DFT results

formula	case	method	remark	result
trimethyl(pyrrolidino)silane adsorbed on α-cristobalite SiO2(101) with 4.9 single silanols per nm²	coverage 0.61 per nm², intact	r2SCAN+rVV10	-	shortest H···N hydrogen-bond distance (surface O-H donor) 1.52 angstrom; largest Si-N bond length change upon adsorption 0.047 angstrom; largest C-N bond length change upon adsorption 0.025 angstrom; largest Si-C bond length change upon adsorption -0.011 angstrom
NH2 on 4H-SiC(0001) terminated by one OH group per surface Si atom	coverage 1.02 per nm², intact	r2SCAN+rVV10	an idealized termination	shortest H···N hydrogen-bond distance (surface O-H donor) 1.67 angstrom; largest N-H bond length change upon adsorption -0.005 angstrom
Hf(NMe2)4 adsorbed on β-Si3N4(0001) with 6.0 OH and 6.0 NH per nm²	coverage 0.67 per nm², intact	r2SCAN+rVV10	the surface is metastable, as it has a lower form; at best metastable, as a reacted form is lower in r2SCAN+rVV10	shortest H···N hydrogen-bond distance (surface O-H donor) 1.77 angstrom; largest Hf-N bond length change upon adsorption -0.032 angstrom; largest C-N bond length change upon adsorption 0.017 angstrom
trisilylamine adsorbed on hydroxylated rutile SnO2(110), with 4.7 terminal OH and 4.7 bridging OH per nm²	coverage 0.78 per nm², intact	r2SCAN+rVV10	at best metastable, as a reacted form is lower in r2SCAN+rVV10	shortest H···N hydrogen-bond distance (surface O-H donor) 2.25 angstrom; largest Si-N bond length change upon adsorption 0.010 angstrom
CO2 adsorbed on Si0.5Ge0.5(100) terminated by OH at every dimer Si and H at every dimer Ge, on alternating sides of the row	coverage 0.82 per nm², intact	r2SCAN+rVV10	one random arrangement of the alloy; at best metastable, as a reacted form is lower in r2SCAN+rVV10	minimum H-bond length, surface O-H···O (H···acceptor distance) 2.01 angstrom; largest C-O bond length change upon adsorption 0.005 angstrom
H2O2 on fluorinated alpha-Al2O3(0001) with 15.3 bridge-bonded F per nm²	coverage 0.73 per nm², intact	r2SCAN+rVV10	-	shortest donor-H-to-acceptor distance in O-H···F hydrogen bonds from the adsorbate 2.17 angstrom; largest O-H bond length change upon adsorption 0.003 angstrom; largest change in d(O–O) from the free to the adsorbed molecule -0.001 angstrom
trifluoroacetylacetone (enol) adsorbed on Si(100)-(2×1), with one OH and one H on each dimer, and every OH on the same side of the row	coverage 0.85 per nm², intact	r2SCAN+rVV10	at best metastable, as a reacted form is lower in r2SCAN+rVV10	minimum H-bond length, surface O-H···O (H···acceptor distance) 1.82 angstrom
acetic acid adsorbed on TiN(111), with a full layer of NH in the places of the next N	coverage 1.08 per nm², intact	r2SCAN+rVV10	an idealized termination	shortest donor-H-to-acceptor distance in O-H···N hydrogen bonds from the adsorbate 1.86 angstrom; largest O-H bond length change upon adsorption 0.032 angstrom; largest C-O bond length change upon adsorption -0.022 angstrom; largest C-H bond length change upon adsorption -0.006 angstrom